Calculated properties

Crystal	Symmetry	Case	Functional	Remark	Result
α-Al2O3	No. 167	Si-Ga pair (Si_Al–Ga_Al), charge 0, spin 1/2, about C3 symmetry, nucleus: O with 4 Al at 1.86 to 2.00 Å, 3.09 Å from the atom with the most spin, mean of 3 alike	PBEsol on HSE06 geometries	this charge is never the stable one	Fermi contact hyperfine coupling a_iso of ¹⁷O -9.98 MHz; ¹⁷O dipolar hyperfine coupling T (A∥ = a_iso + 2T) -0.53 MHz; ¹⁷O quadrupolar coupling constant CQ 2.10 MHz; net spin within the atom's Voronoi cell 0.007 electrons
m-ZrO2	-	Y-Ti pair (Y_Zr–Ti_Zr), charge 0, spin 1/2, about C1 symmetry, nucleus: O with 3 Zr at 2.06 to 2.15 Å, 2.7 Å from the atom with the most spin	HSE06	a lower, rearranged state exists	Fermi contact hyperfine coupling a_iso of ¹⁷O -5.08 MHz; ¹⁷O dipolar hyperfine coupling T (A∥ = a_iso + 2T) -5.02 MHz; ¹⁷O quadrupolar coupling constant CQ 0.63 MHz; electric field gradient asymmetry parameter 0.79; net spin within the atom's Voronoi cell 0.027 electrons; s-projected spin magnetization within the atom's PAW sphere 0.001 electrons
monoclinic HfO2	P21/c	La on Hf's site next to interstitial Cu, charge -1, spin 1/2, about C1 symmetry, nucleus: O with 4 Hf at 2.10 to 2.26 Å, 2.88 Å from the atom with the most spin	PBEsol on HSE06 geometries	this charge is never the stable one	Fermi contact hyperfine coupling a_iso of ¹⁷O -9.83 MHz; ¹⁷O dipolar hyperfine coupling T (A∥ = a_iso + 2T) -6.83 MHz; ¹⁷O quadrupolar coupling constant CQ -0.62 MHz; net spin within the atom's Voronoi cell 0.060 electrons
ordered Hf0.5Zr0.5O2	No. 7	Y-La pair (Y_Zr–La_Zr), polar orthorhombic phase, Hf and Zr in alternate (001) planes, charge -1, spin 1/2, about C1 symmetry, nucleus: O with 1 Hf at 2.06 Å, 1 O at 2.12 Å, 1 Y at 2.23 Å and 1 La at 2.29 Å, with the most spin	r2SCAN on HSE06 geometries	this charge is never the stable one; in a test radical the isotropic part was over 25% off the all-electron value	Fermi contact hyperfine coupling a_iso of ¹⁷O -82.6 MHz; ¹⁷O dipolar hyperfine coupling T (A∥ = a_iso + 2T) -83.7 MHz